{"formula": "cubic BN", "sg": "Fm-3m", "xc": "SevenNet-l3i5 (machine-learned potential)", "remark": "doubtful: it includes the strain energy of another functional's geometry", "formation energy [eV per atom]": 0.87, "experimental value": "BN (hexagonal, P63/mmc): formation enthalpy -254.4 kJ/mol (298 K)"}
{"formula": "monoclinic GeIrPtSi", "sg": "Pm", "xc": "PW91", "remark": "doubtful: it includes the strain energy of another functional's geometry", "formation energy [eV per atom]": -0.57}
{"formula": "monoclinic Br4P4V5", "sg": "Cm", "xc": "PBEsol", "remark": "doubtful: it includes the strain energy of another functional's geometry", "formation energy [eV per atom]": -0.53}
{"formula": "monoclinic Ba2CaO9V3", "sg": "C2/m", "xc": "PBE+U", "formation energy [eV per atom]": -2.84}